Computed values

crystal	method	remark	result
interstitial O in non-crystalline In2O3	r2SCAN meta-GGA	a learned potential made the glass; not checked against measurements; it may sooner change its charge at most sites; a lower hop is often missed	standard deviation over sites of the lowest single-hop barrier (charge -2, the spare oxide ion moves on) 0.38 eV; standard deviation over sites of the lowest single-hop barrier (charge 0, the O-O bond passes to another pair of O) 0.19 eV
O vacancy that has trapped two H in amorphous In–Ga oxide of composition In:Ga = 1:1	HISS	a learned potential made the glass; not checked against measurements	standard deviation among sites of the lowest barrier to a single H jump between cations, q = 0 0.62 eV; σ over sites of the lowest single-hop ΔE‡ for 2 M–H → M–H + OH at q = 0 0.09 eV
O vacancy in amorphous In–Sn–Zn–O with a cation ratio In:Sn:Zn of 3:1:2	r2SCAN meta-GGA	a learned potential made the glass; not checked against measurements	standard deviation over sites of the lowest single-hop vacancy migration barrier, charge +2 0.30 eV
vacant O site in amorphous In–Mg oxide (In:Mg = 5:1)	DD-PBE0	a learned potential made the glass; not checked against measurements	standard deviation over sites of the lowest single-hop vacancy migration barrier, charge +2 0.30 eV
vacant O site in amorphous In–Ta oxide (In:Ta = 5:1)	r2SCAN meta-GGA	a learned potential made the glass; not checked against measurements	standard deviation over sites of the lowest single-hop vacancy migration barrier, charge +2 0.29 eV